{"formula": "ordered PbHf0.5Ti0.5O3", "sg": "I4/m, no. 87", "case": "uniaxial strain ε = -3% along [100]", "xc": "GGA-PBE", "energy relative to the unstrained cell [meV/atom]": 7.874, "uniaxial stress, positive in tension [GPa]": -6.196}